{"formula": "Si–O bond cleavage by H2O in the PSG cluster model SiF3-OPO(OH)2 in aqueous solution", "case": "pure water, 3 explicit water molecules added, via the associative pathway", "xc": "ωB97M-V/SMD//B3LYP-D4", "remark": "this method missed its lab check", "G(product complex) − G(separated reactants) at 25 °C [kJ mol⁻¹]": -31.9}
{"formula": "the aqueous cleavage of the Si-N bond of Si(NHSiH3)2F-NHSiH3 (a cluster model of silicon nitride) by HF2⁻ with NH4⁺", "case": "3 further explicit waters, etchant at 1 mol/L, its parts already together, associative path", "xc": "ωB97M-V/C-PCM//B3LYP-D4", "remark": "this method missed its lab check", "G(product complex) − G(separated reactants) at 25 °C [kJ mol⁻¹]": -38.3}
{"formula": "Sn silicate Sn-O bond cleavage by HCl (Sn(OH)3-OSi(OH)3 cluster, water as solvent)", "case": "explicit solvation by 3 extra waters, 1 molar etchant in preassociated form, bond from metal to entering group formed first", "xc": "ωB97M-V/SMD//B3LYP-D4", "remark": "this method missed its lab check; includes the metal's uptake of water; the metal may hold too few waters; forms with a further bridge, which can be much lower, were left out", "G(product complex) − G(separated reactants) at 25 °C [kJ mol⁻¹]": -68.6}
{"formula": "the aqueous cleavage of the Si-N bond of Si(NH2)3-NHBH2 (a cluster model of SiBN) by water", "case": "3 further explicit waters, in pure water, associative path", "xc": "ωB97M-V/SMD//B3LYP-D4", "remark": "this method missed its lab check", "G(product complex) − G(separated reactants) at 25 °C [kJ mol⁻¹]": -64.4}
{"formula": "aq. H2O2 oxidation of Ge(SiH3)2(OH)-SiH3 (Ge-Si bond, SiGe cluster model)", "case": "explicit solvation by 3 extra waters, 1 molar etchant, oxidation in more than one elementary step", "xc": "ωB97M-V/C-PCM//B3LYP-D4", "remark": "this method missed its lab check", "G(product complex) − G(separated reactants) at 25 °C [kJ mol⁻¹]": -426.3}
{"formula": "aqueous cleavage of the B-O bond of B(OH)2-OSi(OH)3 (a cluster model of borosilicate glass) by NH2OH (by its O)", "case": "associative pathway, 3 additional explicit waters, etchant concentration 1 mol/L", "xc": "LC-ωPBE-D3(BJ)/SMD//B3LYP-D4", "remark": "this method missed its lab check", "G(product complex) − G(separated reactants) at 25 °C [kJ mol⁻¹]": 7.3}
{"formula": "Ge–O scission in Ge(OH)3-OH by HF2⁻(aq)", "case": "associative pathway, 3 additional explicit waters, etchant concentration 1 mol/L", "xc": "r2SCAN-D4/SMD//B3LYP-D4", "remark": "this method missed its lab check", "G(product complex) − G(separated reactants) at 25 °C [kJ mol⁻¹]": -21.8}
{"formula": "Al-O bond breaking by HF2⁻(aq) in Al2O3 modeled as an AlF2(H2O)-OAl(OH)2(H2O) cluster", "case": "3 added explicit waters, c(etchant) = 1 mol/L, via initial addition of the new group to the metal", "xc": "ωB97M-V/SMD//B3LYP-D4", "remark": "this method missed its lab check; includes the metal's uptake of water; the metal may hold too few waters; forms with a further bridge, which can be much lower, were left out", "G(product complex) − G(separated reactants) at 25 °C [kJ mol⁻¹]": -53.8}
{"formula": "Si–Si bond rupture in aqueous medium with F⁻ as the etching species (silicon represented by the cluster Si(OH)3–SiH3)", "case": "associative pathway, 6 additional explicit waters, etchant concentration 1 mol/L", "xc": "ωB97M-V/C-PCM//B3LYP-D4", "remark": "this method missed its lab check", "G(product complex) − G(separated reactants) at 25 °C [kJ mol⁻¹]": -102.4}
{"formula": "NH2O⁻-induced splitting of the Si–N bond of the water-solvated silicon nitride cluster Si(NH2)3-NH2", "case": "associative pathway, 3 additional explicit waters, etchant concentration 1 mol/L", "xc": "PBE0-D3(BJ)/SMD//B3LYP-D4", "remark": "this method missed its lab check", "G(product complex) − G(separated reactants) at 25 °C [kJ mol⁻¹]": -10.4}
{"formula": "OH⁻-induced splitting of the Si–N bond of the water-solvated silicon nitride cluster Si(NH2)F2-NH2", "case": "associative pathway, 3 additional explicit waters, etchant concentration 1 mol/L", "xc": "r2SCAN-D4/SMD//B3LYP-D4", "remark": "this method missed its lab check", "G(product complex) − G(separated reactants) at 25 °C [kJ mol⁻¹]": -80.7}
{"formula": "attack of aqueous HO2⁻ on the Si model cluster Si(OH)3-SiH3 that splits the Si–Si bond while preserving the anion's O–O linkage", "case": "associative pathway, 3 additional explicit waters, etchant concentration 1 mol/L", "xc": "ωB97M-V/SMD//B3LYP-D4", "remark": "this method missed its lab check", "G(product complex) − G(separated reactants) at 25 °C [kJ mol⁻¹]": -99.8}
{"formula": "Si–O bond cleavage in Si(OSiH3)F2-OSiH3 (a cluster model of SiO2) by HF together with H3O⁺ in aqueous solution", "case": "with 3 extra water molecules treated explicitly, 1 mol L⁻¹ preassembled etchant, via an associative pathway", "xc": "ωB97M-V/SMD//B3LYP-D4", "remark": "this method missed its lab check", "G(product complex) − G(separated reactants) at 25 °C [kJ mol⁻¹]": 32.4}
{"formula": "Si-N bond-breaking reaction in wet etching of silicon nitride by aqueous HF plus H3O⁺ (cluster model SiF3-NH2)", "case": "with 3 extra water molecules treated explicitly, 1 mol L⁻¹ preassembled etchant, via an associative pathway", "xc": "ωB97M-V/C-PCM//B3LYP-D4", "remark": "this method missed its lab check", "G(product complex) − G(separated reactants) at 25 °C [kJ mol⁻¹]": -107.9}
{"formula": "the aqueous cleavage of the Si-O bond of SiF3-OSO2OH (a cluster model of SiO2 in sulfuric acid) by water", "case": "3 further explicit waters, in pure water, associative path", "xc": "LC-ωPBE-D3(BJ)/SMD//B3LYP-D4", "remark": "this method missed its lab check", "G(product complex) − G(separated reactants) at 25 °C [kJ mol⁻¹]": -74.6}
{"formula": "Hf silicate Hf-O bond cleavage by HF (HfF3-OSi(OH)3 cluster, water as solvent)", "case": "3 added explicit waters, c(etchant) = 1 mol/L, via initial addition of the new group to the metal", "xc": "PBE0-D3(BJ)/SMD//B3LYP-D4", "remark": "this method missed its lab check; includes the metal's uptake of water; the metal may hold too few waters; forms with a further bridge, which can be much lower, were left out", "G(product complex) − G(separated reactants) at 25 °C [kJ mol⁻¹]": -84.4}